First-principles data

HCOO adsorbed on Mo(110) precovered with 5.3 I per nm², 1.12 nm² cell by rev-vdW-DF2 -> d_min(O–Mo), adsorbate O to surface Mo 2.11 Å, d_O–C of the adsorbed species 1.27 Å, d_C–H of the adsorbed species 1.10 Å